Simulation summary

- La8Sn5Bi (space group I-4), (112) surface: r2SCAN+rVV10 surface energy 1.1 J/m²
- NiAs-type FeSb(11-22): r2SCAN meta-GGA surface energy 0.7 J/m²
- Pd4Cu5Si(-121) (space group P-1): r2SCAN meta-GGA surface energy 1.6 J/m²
- Nb12InSn3(001) (space group Pmmm): r2SCAN meta-GGA surface energy 2.1 J/m²
- V6CoPd (space group Pm-3), (111) surface: r2SCAN meta-GGA surface energy 2.8 J/m²
- Sr2Cu6As5(105) (space group I4/mmm): r2SCAN meta-GGA surface energy 0.5 J/m²
- NaSn4Se5(110) (space group I4/m): r2SCAN+rVV10 (remark: perhaps lowered by a distortion) surface energy 0.4 J/m²
- chalcopyrite MgSnP2(102): r2SCAN meta-GGA surface energy 0.8 J/m²
- Zn5SeS4 (space group I-4), (120) surface: r2SCAN meta-GGA surface energy 0.5 J/m²
- V6CoSi(211) (space group Pm-3): r2SCAN meta-GGA surface energy 2.7 J/m²
- Sc3SbTe2 (space group R-3m), (01-15) surface: DFT (PBEsol) surface energy 0.8 J/m²
- Na3GdBr6(010) (space group P21/c): r2SCAN+rVV10 surface energy 0.3 J/m²
- Ti4TaV (space group C2/m), (31-1) surface: r2SCAN meta-GGA surface energy 2.1 J/m²
- Sr2MgUO6 (space group P21/c), (11-1) surface: r2SCAN meta-GGA surface energy 1.1 J/m²
- Bi3AsSe3(10-2) (space group P21/m): r2SCAN meta-GGA surface energy 0.2 J/m²
- ordered Sr0.25Ca0.75NiS2O8(10-1) (space group C2): r2SCAN+U surface energy 0.7 J/m²